## clean RuAl(110) slab, surface Ru atom (bonded to 6 Al and 4 Ru, and to Cl of the adsorbate; 0.2 Å above the adsorbate-free surface's top heavy atom; one of 4 alike) beside intact adsorbed MoCl5, adsorbed at a surface density of 1.00 × 10¹⁴ per cm²
r²SCAN ΔSCF on r²SCAN+rVV10 geometries results
remark: its lab check passed, but had no case like this; at best metastable, as a reacted form is lower
core-level Ru 3d5/2 binding-energy shift (relative to the substrate's own line): 0.30 eV
initial-state part of the Ru 3d5/2 shift (relative to the substrate's own line): 0.45 eV
final-state (screening) part of the Ru 3d5/2 shift (relative to the substrate's own line): -0.15 eV